Task: estimate the DFT (LDA) result for a Co dopant on an Al site in AlCuSTe (space group I212121) (substitution level 1/8).
Answer: M_tot per cell 0.000 μ_B and maximum spin magnetic moment on a single atom 0.000 μ_B

Q: What does LDA+U give for a S dopant on an O site (next to 2 Sc, 1 V and 1 Zn) in O4ScVZn (space group Imma) (substitution level 1/16)?
A: The M_tot per cell is 8 μ_B and the maximum spin magnetic moment on a single atom is 1.864 μ_B.

Q: What does DFT (r2SCAN) give for a neutral P interstitial in As5Ga3In4P2 (space group R3m) (42-atom simulation cell)?
A: The M_tot per cell is 0.955 μ_B and the maximum spin magnetic moment on a single atom is 0.179 μ_B.

Task: estimate the r²SCAN+rVV10 result for a neutral F vacancy (site 1 of 2) in K5F4Cl (space group R-3m) (40-atom cell).
Answer: M_tot per cell 1 μ_B and maximum spin magnetic moment on a single atom 0.021 μ_B

Q: What does DFT (PBEsol) give for a neutral Al vacancy (site 1 of 6) in Al6P3As2Sb (space group Cm) (36-atom cell) (remark: doubtful: the moment doesn't fit the electron count, so bands are partly filled on this k-mesh)?
A: The M_tot per cell is 0.667 μ_B and the maximum spin magnetic moment on a single atom is 0.081 μ_B.

Q: What does DFT (LDA) give for a Se dopant on a Cl site in Br5ClRb2Zr (space group I4mm) (substitution level 1/4)?
A: The M_tot per cell is 1 μ_B and the maximum spin magnetic moment on a single atom is 0.762 μ_B.

Task: estimate the DFT (PBEsol) result for Gd substituting for Ba in cubic BaSnO3 (space group Pm-3m) (7.14% Gd) (remark: doubtful).
Answer: M_tot per cell 6.999 μ_B and maximum spin magnetic moment on a single atom 6.897 μ_B

Q: What does DFT (LDA) give for a neutral Cl vacancy in rock-salt ClK (space group Fm-3m) (32-atom simulation cell)?
A: The M_tot per cell is 1 μ_B and the maximum spin magnetic moment on a single atom is 0.184 μ_B.